Simulation summary

[DFT-LDA] FeIr4Zn, (110) slab, about 8 Å thick, with Os for the outermost Fe: electron work function = 5.36 eV
[MVS] Cd4SSe2Te in R3m, neutral Cd vacancy (next to 3 S and 1 Se), 32-atom cell: calculated width of the largest electronic gap close to EF = 1.896 eV, calculated E_gap (HOMO-LUMO) = 0.000 eV
[r²SCAN] CoAgCu5 in R3m, (11-20) surface, 6.5 Å film: electron work function = 4.30 eV
[DFT-LDA] Cu3N in Pm-3m, Mo substituting for Cu, 1 in 24 (remark: doubtful: the moment doesn't fit the electron count, so bands are partly filled on this k-mesh): calculated E_gap (HOMO-LUMO) = 0.000 eV